DFT results

crystal, space group, theory, result
TlZnInCl6, P312, r²SCAN+rVV10 shifted to the HSE06 gap, refractive index at 589 nm (across c) 1.88; refractive index at 589 nm (along c) 1.90
In2LaZr, No. 123, r²SCAN, mean Bader basin volume (La) 24.6 Å³; mean Bader basin volume (Zr) 19.4 Å³; mean Bader basin volume (In) 28.8 Å³
FeB-type hafnium monoboride, No. 62, r²SCAN, colour CIELAB (L*) 71; colour CIELAB (a*) 0.00; colour CIELAB (b*) 1; colour CIELAB (C*) 1
CaIr8Y3, No. 160, r²SCAN, colour CIELAB (L*) 86; colour CIELAB (a*) 0.00; colour CIELAB (b*) 2; colour CIELAB (C*) 2